Simulation summary

r²SCAN predicts that ILiNi₂O₆ in #146 has a highest spin magnetic moment among all atomic sites of 1.649 Bohr magnetons.

rVV10 gives Br₅CaClRe in #1 (fixed CaMnBr₅Cl cell) a highest spin magnetic moment among all atomic sites of 1.984 Bohr magnetons.

HSE06+D3(BJ) predicts that S₄VZr in #10 has a highest spin magnetic moment among all atomic sites of 1.070 Bohr magnetons.

TASK gives Br₆HOs in #12 (under an applied pressure of 2 GPa) a highest spin magnetic moment among all atomic sites of 1.885 Bohr magnetons.

r²SCAN+rVV10 gives HgMn₃Te₄ in #1 (under uniaxial strain of +3% in the [010] direction, other dimensions fixed) a highest spin magnetic moment among all atomic sites of 4.534 Bohr magnetons.

LDA+U+SOC gives Ni2Ge3O8 in C2/m a highest spin magnetic moment among all atomic sites of 1.777 Bohr magnetons and a magnitude of the largest atomic orbital magnetic moment of 0.262 Bohr magnetons.

r²SCAN predicts that Cl₂CrO₂Sr₂ in #139 (fixed Sr₂CoO₂Cl₂ cell) has a highest spin magnetic moment among all atomic sites of 3.170 Bohr magnetons.

PBEsol+SOC gives AlCl₆Os in #166 (remark: not the ground state) a highest spin magnetic moment among all atomic sites of 0.624 Bohr magnetons and a magnitude of the largest atomic orbital magnetic moment of 0.664 Bohr magnetons.

GGA-PBEsol predicts that F₆FeRb in #166 (fixed RbRuF₆ cell) has a highest spin magnetic moment among all atomic sites of 2.243 Bohr magnetons.

DFT-LDA gives VBr2 in P-3m1 a highest spin magnetic moment among all atomic sites of 2.919 Bohr magnetons.

r²SCAN gives Ba₂FeLaO₆ in #225 (fixed Ba₂ScFeO₆ cell) a highest spin magnetic moment among all atomic sites of 2.422 Bohr magnetons.

r²SCAN gives NiO₃Zr in #148 (under biaxial strain of +1.5% in the (101̄0) plane) a highest spin magnetic moment among all atomic sites of 1.691 Bohr magnetons, a strain energy per atom of 3.765 meV atom⁻¹ and a direction-averaged in-plane stress σ_ip (positive for tension) of 3.508 GPa.